Simulation summary

Q: What does HSE06 give for a vacant Ga site (VGa) in wurtzite GaN (charge state -1, S = 1, approximately Cs symmetry)?
A: The net spin on all the Ga atoms is -0.03 electrons and the net spin on all the N atoms is 2.03 electrons.

Q: What does DD-PBE0 on HSE06 geometries give for Ga-site Tc in IGZO in P2/m, monoclinic (row-ordered Ga/Zn, charge state +3, S = 1/2, approximate Cs symmetry)?
A: The net spin on all the Ga atoms is 0.01 electrons, the net spin on all the In atoms is 0.01 electrons, the net spin on all the O atoms is 0.28 electrons, the net spin on all the Tc atoms is 0.70 electrons and the net spin on all the Zn atoms is 0.00 electrons.